Calculated properties

r2SCAN+rVV10 run on chalcopyrite cadmium tin diphosphide (I-42d, #122) finished: shear modulus = 31 GPa, Young's modulus = 81 GPa
r2SCAN run on tetragonal CsRa2Nb3O10 (P4/mmm, #123) finished: shear modulus = 48 GPa, Young's modulus = 122 GPa
r2SCAN run on orthorhombic molybdenum digermanide finished: shear modulus = 124 GPa, Young's modulus = 301 GPa
r2SCAN+U run on monoclinic SrCa7PbCu7F32 (P2, #3) finished: shear modulus = 33 GPa, Young's modulus = 87 GPa
r2SCAN run on tetragonal BaNi2As2 (I4/mmm) finished: shear modulus = 28.7 GPa, Young's modulus = 75.7 GPa
r2SCAN run on tetragonal LiAlSi2N4 (I-4, #82) finished: shear modulus = 134 GPa, Young's modulus = 329 GPa
r2SCAN+rVV10 run on orthorhombic ordered Cd0.25Zn0.75O (Pmn2_1, #31) finished: shear modulus = 31 GPa, Young's modulus = 88 GPa
PBEsol run on tetragonal TaW2Ge (P4/nmm, #129) finished: shear modulus = 123 GPa, Young's modulus = 313 GPa
r2SCAN+rVV10 run on rhombohedral ordered Hg0.5Cd0.5Te (R3m, #160) finished: shear modulus = 13 GPa, Young's modulus = 36 GPa
r2SCAN run on tetragonal Ac3Ta3N8 (P4/mbm, #127) finished: shear modulus = 97 GPa, Young's modulus = 249 GPa
r2SCAN+rVV10 run on cubic ordered In0.125Ga0.875Sb (F-43m, #216) finished: shear modulus = 32 GPa, Young's modulus = 81 GPa
r2SCAN run on LiMgPO4 (R3) finished: shear modulus = 31 GPa, Young's modulus = 83 GPa
r2SCAN run on HfNbC2 (P63/mmc) finished: shear modulus = 130 GPa, Young's modulus = 336 GPa
r2SCAN+U+rVV10 run on CuZr2O5 (P-1) finished: shear modulus = 57 GPa, Young's modulus = 152 GPa
r2SCAN run on Li2PrAlO4 (I-42m) finished: shear modulus = 63 GPa, Young's modulus = 164 GPa
r2SCAN run on rhombohedral Tl2SrSe2 (R-3m, #166) finished: shear modulus = 14 GPa, Young's modulus = 35 GPa